amorphous SnO2, reaction Sn-O + NH3 → Sn-NH2 + H-O of one molecule with one Sn-O bond, at one 2.12 Å bond picked as typical, with the attacked Sn bonded to 6 O, and the leaving O to 4 Sn at angles of 95°, 100° and 117° to the bond, at the transition state; r2SCAN+rVV10 (remark: a learned potential made the glass; other bonds change too); imaginary frequency (rest of the glass fixed) 55 cm-1; internuclear distance r between the attacked tin and the leaving oxygen 2.71 Å; internuclear distance r between the attacked tin and the nitrogen of the attacking molecule 2.65 Å; distance between the attacking molecule's nitrogen and the transferring hydrogen 1.22 Å; distance between the leaving O and the transferred H 1.18 Å
amorphous WO3 network, reaction W-O + HBr → W-Br + H-O of one molecule with one W-O bond, at one 1.69 Å bond picked as typical, with the attacked W bonded to 5 O, and the leaving O to 1 W, at the transition state; r2SCAN+rVV10 (remark: a learned potential made the glass; its cells are open ones, with large voids; the attacked bond doesn't fully break); imaginary frequency (rest of the glass fixed) 146 cm-1; internuclear distance r between the attacked tungsten and the leaving oxygen 1.82 Å; internuclear distance r between the attacked tungsten and the bromine of the attacking molecule 3.31 Å; distance between the attacking molecule's bromine and the transferring hydrogen 1.90 Å; distance between the leaving O and the transferred H 1.06 Å
amorphous Al2SiO5, reaction Al-O + H2 → Al-H + H-O of one molecule with one Al-O bond, at one 1.87 Å bond picked as typical, with the attacked Al bonded to 5 O, and the leaving O to 4 Al at angles of 84°, 123° and 138° to the bond, at the transition state; r2SCAN+rVV10 (remark: a learned potential made the glass); imaginary frequency (rest of the glass fixed) 625 cm-1; internuclear distance r between the attacked aluminum and the leaving oxygen 2.92 Å; Al–H distance (attacked atom to the molecule's attacking atom) 1.64 Å; r(attacking H···transferred H) 1.64 Å; distance between the leaving O and the transferred H 0.98 Å
amorphous La2Si2O7 network, reaction La-O + H2S → La-SH + H-O of one molecule with one La-O bond, at one 2.41 Å bond picked for a low transition state, with the attacked La bonded to 7 O, and the leaving O to 1 Si and 2 La at angles of 97° and 121° to the bond, at the transition state; r2SCAN+rVV10 (remark: a learned potential made the glass; other bonds change too; the attacked bond doesn't fully break); imaginary frequency (rest of the glass fixed) 356 cm-1; internuclear distance r between the attacked lanthanum and the leaving oxygen 2.53 Å; internuclear distance r between the attacked lanthanum and the sulfur of the attacking molecule 3.61 Å; distance between the attacking molecule's sulfur and the transferring hydrogen 1.52 Å; distance between the leaving O and the transferred H 1.39 Å
amorphous SiO2 (low density), reaction Si-O + NH3 → Si-NH2 + H-O of one molecule with one Si-O bond, at one 1.63 Å bond picked as typical, with the attacked Si bonded to 4 O, and the leaving O to 2 Si at an angle of 136° to the bond, at the transition state; r2SCAN+rVV10 (remark: the glass is a bond-switching model); imaginary frequency (rest of the glass fixed) 236 cm-1; internuclear distance r between the attacked silicon and the leaving oxygen 2.58 Å; internuclear distance r between the attacked silicon and the nitrogen of the attacking molecule 1.83 Å; distance between the attacking molecule's nitrogen and the transferring hydrogen 1.08 Å; distance between the leaving O and the transferred H 1.54 Å
amorphous SiO2 (OH/Si = 1/6, modeled as Si36O75H6), reaction Si-OH + CH3OH → Si-OCH3 + H2O of one molecule with one Si-OH bond, at one 1.61 Å bond picked as typical, with the attacked Si bonded to 4 O, and the leaving O to 1 H and 1 Si at an angle of 122° to the bond, at the transition state; r2SCAN+rVV10 (remark: the glass is a bond-switching model; the highest of 2 saddles); imaginary frequency (rest of the glass fixed) 105 cm-1; internuclear distance r between the attacked silicon and the leaving oxygen 2.60 Å; internuclear distance r between the attacked silicon and the oxygen of the attacking molecule 1.65 Å; distance between the attacking molecule's oxygen and the transferring hydrogen 1.93 Å; distance between the leaving O and the transferred H 0.97 Å